HSE06 predicts that substitutional vanadium on the Mo site in MoCuAl4 (space group P4/mmm, No. 123) (sublattice concentration 1/4) (remark: doubtful) has a net spin moment of the cell of 0.440 μB. HSE06 gives Sr4Cu2Al3 (space group C2/m) a density of states within about 0.2 eV of the Fermi level of 0.507 states/eV per atom. BEEF-vdW gives corundum-type divanadium trioxide (space group R-3c, No. 167) a density of states within about 0.4 eV of the Fermi level of 0.718 states/eV per atom, a spin polarisation near the Fermi level of 87.62 % and a largest spin moment on one atom of 1.896 μB. Measurements on V2O3 (R-3c) find an ordered moment of 1.2 μB (for V). HSE06 gives a neutral V(Se) center (next to 1 Ca and 5 La) in CaLa3Se4 (space group Cmmm, No. 65) (supercell of 32 atoms) a density of states within about 0.4 eV of the Fermi level of 0.408 states/eV per atom. SevenNet-l3i5 (machine-learned potential) predicts that HfZr2TiS8 (space group C222, No. 21) has a volume of 23.6 Å³/atom. WC gives ScHfCu (space group P4/nmm, No. 129) (remark: doubtful: it includes the strain energy of another functional's geometry) an energy of formation of -0.12 eV/atom. HSE06 gives Sr3SiO (space group Pnma, No. 62) an energy of formation of -1.36 eV/atom. PBEsol gives the (100) surface of In5P2As3 (space group I-4m2) (4.2 Å film) a surface energy of 0.50 J/m2. r2SCAN gives a Ba2CaF6(010) slab (space group Immm, No. 71) (5.9-Å-thick slab) a mean distance to the nearest neighbour of 2.353 Å, a distance between the film's outermost nuclei of 5.654 Å and a shortest distance between two atoms of 2.176 Å. r2SCAN predicts that a LaZrCu(001) slab (space group Cmcm, No. 63) (12.3-Å-thick slab) has a surface energy of 1.23 J/m2. rev-vdW-DF2 predicts that a Pt(Nb) center in C15 NbCr2 (space group Fd-3m, No. 227) (sublattice concentration 1/8) has a density of states within about 0.4 eV of the Fermi level of 1.108 states/eV per atom. PBEsol predicts that the (11-20) surface of CsAuF6 (space group R-3m) (12.1 Å film) has a calculated smallest direct gap of 2.270 eV. r2SCAN+D3(BJ) gives a neutral V(Te) center (site 1 of 5) in Cd4ZnTe5 (space group Cm, No. 8) (vs. pure elements, 30 atoms/cell) a defect formation energy of 2.90 eV. PBEsol gives BaAs3 (space group C2/m, No. 12) a shear modulus (Hill average) of 20.95 GPa, a Young's modulus (Hill average) of 53.56 GPa, a Poisson's ratio (Hill average) of 0.278, a longitudinal speed of sound in a polycrystal of 3.504 km/s, a transverse speed of sound in a polycrystal of 1.942 km/s and an elastic Debye temperature of 214.5 K. HSE06 predicts that a B(Si) center in petedunnite (CaZnSi2O6) (sublattice concentration 1/8) has a lattice constant a of 9.792 Å, a lattice constant b of 9.039 Å, a lattice constant c of 5.218 Å, a mean distance from the doped site to its 4 nearest neighbours of 1.482 Å and a change in volume per atom of -1.220 %. r2SCAN predicts that Si substituting for N (site 2 of 3) in YWN3 (space group Pm) (1 in 21) has a lattice constant a of 4.030 Å, a lattice constant b of 3.655 Å, a lattice constant c of 5.488 Å, a mean distance from the doped site to its nearest neighbour of 1.782 Å and a change in volume per atom of -0.327 %.